Computed values

## orthorhombic Mg₂HgSTe₂ (Imm2, #44)
revTPSS results
remark: doubtful: it includes the strain energy of another functional's geometry
enthalpy of formation: -0.70 eV/atom

## rhombohedral ordered In₀.₂₅Ga₀.₇₅P₀.₇₅As₀.₂₅ (R3m, #160)
HSE06 hybrid DFT results
cell volume per atom: 22.3 Å³ per atom

## hexagonal Zr₃CuPtNiAl₃ (P6̄, #174)
DFT-LDA results
remark: doubtful: it includes the strain energy of another functional's geometry
enthalpy of formation: -0.74 eV/atom

## orthorhombic Sr₂HfTe₄ (Pbam, #55)
rev-vdW-DF2 results
remark: doubtful: it includes the strain energy of another functional's geometry
enthalpy of formation: -1.35 eV/atom

## orthorhombic IrPd₂Al₄ (Cmmm, #65)
DFT (PBEsol) results
bulk resistivity at room temperature: 11.1 μΩ·cm

## LiCu2SbS4 (I-4)
PET-OMat-S (machine-learned potential) results
C44: 31.56 GPa
Poisson's ratio (Hill): 0.312
polycrystalline longitudinal sound velocity: 4.614 km/s
polycrystalline transverse sound velocity: 2.413 km/s
Debye temperature (elastic): 294.3 K

## monoclinic ordered Mg₀.₅Zn₀.₅Se₀.₇₅Te₀.₂₅ (C2, #5)
vdW-DF results
cell volume per atom: 28.5 Å³ per atom

## orthorhombic Sc₃SeTe₂ (Immm, #71)
HSE06 hybrid DFT results
enthalpy of formation: -1.42 eV/atom

## orthorhombic ordered Hg₀.₂₅Zn₀.₂₅Cd₀.₅Te (Pmm2, #25)
HSE06 hybrid DFT results
enthalpy of formation: -0.52 eV/atom

## half-Heusler TiPtGe (F-43m), at 12 GPa
r2SCAN meta-GGA results
remark: without LO-TO splitting
highest Γ-point phonon frequency: 280 cm-1

## monoclinic ordered Sc₀.₅In₀.₅Zr₂N₃ (C2/m, #12)
HSE06 hybrid DFT results
DOS within ~0.4 eV of EF: 0.176 states/eV per atom

## rhombohedral Sc₂HfN₂ (R3̄m, #166)
DFT (PBEsol) results
lowest zone-center optical phonon frequency (negative if imaginary): 161.6 cm-1
ab-plane electron-phonon resistivity at room temperature: 22.49 μΩ·cm
phonon-limited resistivity along the c axis at room temperature: 48.58 μΩ·cm
electron-phonon mass enhancement parameter λ: 0.184
electronic mean free path at room temperature: 11.20 nm

## tetragonal Sc₂AuIn (P4/mmm, #123), at 2 GPa
HISS results
remark: doubtful
average band velocity magnitude at EF: 6.925 10⁵ m/s

## LaAgMo2O8 (I-4), at 20 GPa
MS1 results
calculated VBM–CBM gap: 1.98 eV

## Ca3La3As2PS3 (Cm)
HSE06 hybrid DFT results
cell volume per atom: 26.5 Å³ per atom

## tetragonal ordered W₀.₅Mo₀.₅Si₂ (P4/mmm, #123)
r2SCAN meta-GGA results
enthalpy of formation: -0.39 eV/atom